DFT results

Compound; Symmetry; System; Theory; Surface energy [J m⁻²]
Cu-Al compound CuAl₅; #123; (101) facet, 13.6 Å thick; EAM (force field); 1.2